Calculated properties

[r2SCAN+rVV10] BaZrN2 in P4/nmm: volume = 18 Å³ per atom